| Compound | Space group | System | Method | Nearest-neighbour P–S distance, charge state +3 [angstrom] | Magnitude of the P displacement from its lattice site for defect charge +3 [angstrom] | Nearest-neighbour P–S distance, charge state -1 [angstrom] | Magnitude of the P displacement from its lattice site for defect charge -1 [angstrom] | Nearest-neighbour P–S distance, charge state -2 [angstrom] | Magnitude of the P displacement from its lattice site for defect charge -2 [angstrom] |
|---|---|---|---|---|---|---|---|---|---|
| zinc-blende ZnS | F-43m, cubic | phosphorus substitutional on zinc (PZn) | r²SCAN | 2.08 | 0.01 | 2.32 | 0.85 | 2.29 | 1.42 |